DFT results

calcium bromide (Pnnm), using the CaCl₂ cell parameters by r²SCAN → m_h* (harmonic average over directions) 0.859 m_0
Sn₂Ge₂Se₃Te (Pm), [010], [001] shear strain component = +2.25% by GW (G0W0 from PBE) → calculated electronic band gap 0.8 eV
HgZnSeTe (R3m), (101̄0)-plane biaxial strain: -4.5%, cell clamped out of plane by PBEsol → E_strain 42.02 meV/atom, average of the two in-plane principal stresses (tension taken as positive) -5.015 GPa
Pt3Ni3Ge2Si (Pm), -4.5% biaxial strain in the (001) plane, other dimensions held by PBE → DOS within ~0.2 eV of E_F 0.228 states/eV per atom
Cu₃Se₂Te (P3m1), biaxial ε_∥ = +2%, (0001) plane by PET-OMat-S (machine-learned potential) → cell volume per atom 22 Å³/atom
silver(I) bromide, 2D sheet by r2SCAN+D3(BJ) → calculated electronic band gap 2.3 eV
GaBiO₃ (I4/mcm) by mBJ → m_h* (harmonic average over directions) 1.797 m_0
Ti2Si3C5 (R3m) by PBE → E_f -0.2 eV/atom
PbSi (I4̄m2) by PBE → cell volume per atom 25 Å³/atom
PbSnO2 (P4mm) by SevenNet-l3i5+D3(BJ) (machine-learned potential) → cell volume per atom 19 Å³/atom
ordered Ga₀.₅Al₀.₅As (P3m1) by PBE+D3 → E_f -0.4 eV/atom
Ge₂HfSiN₄O₂ (P1), +1% uniaxial deformation along [010] by GW (G0W0 from PBE) → calculated electronic band gap 4.6 eV
NaLiH2 (P4/mmm), -1% biaxial strain in the (001) plane by PBEsol → m_h* (harmonic average over directions) 0.634 m_0, E_strain 0.802 meV/atom, average of the two in-plane principal stresses (tension taken as positive) -0.712 GPa
ordered Cd₀.₅Zn₀.₅S (R3m) by PBEsol+D3 → calculated minimum direct energy gap 1.525 eV
ordered Zr₀.₂₅Ti₀.₇₅O₂ (P4̄m2), biaxial ε_∥ = -3.6%, (110) plane by GFN1-xTB (tight binding) → effective mass of electrons 1.18 m_0
ordered Hg₀.₅Zn₀.₅S (R3m), at a pressure of 2 GPa by PET-MAD-S 1.6+D3(BJ) (machine-learned potential) (remark: without LO-TO splitting) → top zone-centre optical mode 343 cm^-1
Al₃Zn₂Ni₅ (P4/mmm), biaxial ε_∥ = +1%, (100) plane by PBE → cell volume per atom 12 Å³/atom
PbGeCS (P3m1) by rev-vdW-DF2 → calculated electronic band gap 0.0 eV
TlGaBi2 (P4/mmm) by PBEsol → cell volume per atom 28 Å³/atom
Ga3Al3AsP5 (P1), at 2 GPa by PBE → largest Al–ligand distance in the first coordination shell 2.438 Å, volume strain ε_V -2.432 %
ZrSSe, 2D sheet by PBE (remark: without LO-TO splitting) → top zone-centre optical mode 310 cm^-1
cobalt manganite (Fd3̄m) by RPBE (remark: not the ground state) → net spin moment 1.0 μB per atom [measured: CoMn2O4 (spinel): saturation moment per atom 0.014 μB (4 K)]
Sn₄As₃ (R3̄m), +1.2% uniaxial deformation along [11̄00] by PET-MAD-S 1.6 (machine-learned potential) → E_strain 0.694 meV/atom, σ (uniaxial, tension positive) 0.797 GPa
GeSb₂Se₂Te₂, 2D sheet by HSE06 (remark: doubtful) → electron affinity 5.2 eV